isolated rhodium adatom on a two-layer pseudomorphic rhodium film on the (111) surface of iridium by GGA-PBEsol (remark: functionals disagree on its spin; the added element's arrangement is assumed) => shortest distance to an Rh atom at the most stable adsorption site 2.42 angstrom, adsorption height at the most stable site, measured from the clean surface's topmost atom 1.76 angstrom, net atomic charge from Bader analysis at the most stable site 0.02 e, Hirshfeld spin moment (absolute value) of the adsorbed atom at its global-minimum adsorption site 0.00 Bohr magnetons, hcp-site energy referenced to the fcc site -0.124 eV
isolated Rh adatom on Rh(111) with 0.25 ML of Si substituted into the surface layer by GGA-PBEsol (remark: the added element's arrangement is assumed) => nearest-neighbour distance to Rh at the saddle point for the most facile hop 2.37 angstrom, Δz from the clean surface's topmost atom, at the saddle point of the hop with the lowest activation energy 1.87 angstrom, Bader charge at the saddle point of the lowest-barrier hop -0.01 e, adatom spin moment magnitude (Hirshfeld) at the lowest-barrier hopping saddle point 0.00 Bohr magnetons